Calculated properties

- monoclinic ZrO2 (space group P21/c), Rh on Zr's site, charge +2, spin 3/2, about C1 symmetry, nucleus: Zr with 7 O at 2.03 to 2.29 Å, 3.8 Å from the atom with the most spin: DD-PBE0 on HSE06 geometries (remark: hardly checked against measurements for such a metal; a lower, rearranged state exists; the isotropic part is numerically unsure by about 3 MHz; the isotropic part lacks core polarization) a<sub>iso</sub>(⁹¹Zr) 3.10 MHz
- HfZrO<sub>4</sub> (hafnium zirconate) (space group Pc, no. 7), La at the Hf position (LaHf), polar orthorhombic phase, Hf and Zr in alternate (001) planes, charge +1, spin 1, about C1 symmetry, nucleus: Zr with 7 O at 2.03 to 2.28 Å, 8.3 Å from the atom with the most spin: DFT-HSE06 (remark: a lower, rearranged state exists; the defect's images may have set the spin's place; the isotropic part is numerically unsure by about 3 MHz; the isotropic part lacks core polarization) a<sub>iso</sub>(⁹¹Zr) -7.18 MHz
- zircon-type ZrSiO<sub>4</sub>, Al–Al complex (AlSi–AlSi), charge -1, spin 1/2, about Cs symmetry, nucleus: Zr with 8 O at 2.11 to 2.34 Å, 2.34 Å from the atom with the most spin: DFT-HSE06 (remark: this charge is never the stable one; the isotropic part is numerically unsure by about 3 MHz; the isotropic part lacks core polarization) a<sub>iso</sub>(⁹¹Zr) 6.75 MHz